Calculated properties

Q: What does TASK give for near-interfacial oxygen vacancy in the GeO2/Ge(001) system (distance to interface 2 = 0.9 Å, in a-GeO2, Ge coordination number 2) (remark: one site in one model; shallow levels aren't counted)?
A: The charge state of lowest formation energy over the whole Ge band gap is 0.00 e.